First-principles data

Compound & Space group & Functional & Rigidity modulus [GPa] & Young's modulus of elasticity [GPa] & Poisson coefficient & Mass per unit volume [g/cc] & Hydrostatic bulk modulus [GPa] & A^U \\
\hline
intermetallic Y$_4$MgPd$_5$ & P4/mmm, tetragonal & r²SCAN & 36.9 & 98.1 & 0.33 & 7.44 & 96.8 & 0.07 \\